Calculated properties

At the HSE06 level, B≡Si3 in place of •Si≡Si3 near the (001) Si/HfO2 interface (0.7 Å deep in Si, interface 2, bottom Si(001)/HfO2 interface) (remark: one site in one model; not checked against measurements) shows a passivation reaction energy (negative if exothermic) exchanging atoms with α-rhombohedral B and Si (Fermi level at mid-gap of Si) of 1.10 eV. According to r2SCAN ΔSCF on r2SCAN+rVV10 geometries, an O atom (bonded to C; 3.7 Å above the adsorbate-free surface's top heavy atom) of intact adsorbed Mo(CO)6 on pristine (001) facet of m-HfO2 (surface concentration Γ = 0.95 nm⁻²) (remark: not checked against measurements; the surface is metastable, as it has a lower form; a bond of the surface opens) has a core-level O 1s binding-energy shift relative to O bonded to C in gaseous hexacarbonylmolybdenum of -0.89 eV, an initial-state part of the O 1s shift (relative to O bonded to C in gaseous hexacarbonylmolybdenum) of -0.04 eV and a final-state (screening) part of the O 1s shift (relative to O bonded to C in gaseous hexacarbonylmolybdenum) of -0.85 eV. At the binary-encounter-Bethe (BEB) theory on G0W0 levels//ωB97X-D3(BJ) level, gaseous Zr(OtBu)3 (name: tris(tert-butoxo)zirconium) (remark: not checked against measurements) shows a total EI cross section (8 eV) of 0.565 Å², a total EI cross section (10 eV) of 1.07 Å², a total EI cross section (12 eV) of 2.47 Å², a total EI cross section (15 eV) of 6.84 Å², a total EI cross section (20 eV) of 17.1 Å² and a total EI cross section (30 eV) of 31.6 Å². At the ωB97M-V//ωB97X-D3(BJ) level, the gas-phase abstraction Si(CH3)4 + NH2 → Si(CH2)(CH3)3 + NH3 shows a ΔH of reaction at 298 K of -22.3 kJ mol⁻¹, a ΔG_rxn (100 °C, 1 bar) of -33.4 kJ mol⁻¹, a ΔG_rxn (200 °C, 1 bar) of -36.1 kJ mol⁻¹, a ΔG_rxn (300 °C, 1 bar) of -38.7 kJ mol⁻¹ and a ΔG_rxn (400 °C, 1 bar) of -41.2 kJ mol⁻¹. At the optB88-vdW//rev-vdW-DF2 level, Si2H6* → 2 SiH3* at the Si-terminated NiSi2(111) surface covered beforehand by 7.8 CO per square nanometre (slab area 1.15 × 10⁻¹⁴ cm² per cell) (remark: the same calculation in rev-vdW-DF2 missed its lab check on clean surfaces' barriers; the surface itself rearranges; the layer rearranges into a lower form than its reference; the layer has a lower arrangement that the search missed; counts from the reactant's rearranged layer; the top may be too high, as its layer is in a higher form than the reactant's; the layer is metastable) shows a forward activation barrier from the adsorbed reactant of 1.43 eV. At the PBEsol on HSE06 geometries level, the (Li_{Ga} + Zr_{Ga}) complex in β-gallium sesquioxide (space group C2/m) (charge 0, spin 1/2, on the Ga site with 4 O at a mean 1.84 Å and the Ga site with 6 O at a mean 2.00 Å, about C1 symmetry, nucleus: Ga with 4 O at 1.81 to 1.89 Å, 1.89 Å from the atom with the most spin) shows a nuclear quadrupole coupling constant (NQCC) of gallium-69 of -20.4 MHz and a spin density integrated over the atom's Voronoi cell of -0.004 electrons. At the PBEsol level, the band of the O-H stretch of OH bonded to Hf (the 2nd highest in wavenumber of 3 such; one mode per cell) at the reacting site after the step O-HfCl(OH)2* + H2O → O-Hf(OH)3* + HCl (earlier: HfCl4 binds at O-H and loses Cl as HCl, then H2O replaces the grafted group's Cl with OH, releasing HCl (twice)) on α-cristobalite SiO2(101) with 4.9 single silanols per nm² (1.6 nm² cell) (remark: such values missed their lab check in r2SCAN+rVV10; the product may have lower forms) shows a harmonic frequency of 3752 1/cm. At the r2SCAN ΔSCF on r2SCAN+rVV10 geometries level, a surface Zn atom (bonded to 4 O; 1.2 Å below the adsorbate-free surface's top heavy atom) beside intact adsorbed pyridine on hydroxylated wurtzite ZnO(0001) (5.6 bridging OH/nm²) (surface concentration Γ = 0.92 nm⁻²) (remark: the slab has an unscreened polarization field; the slab's own field lowers the top's lines by roughly 0.2 eV against the substrate's; its calibration, in a metal, may not carry over; a bond of the surface opens) shows a Zn 2p3/2 core ionization energy (relative to the vacuum level of the surface with no adsorbate, calibrated using one experimental peak) of 1024.46 eV.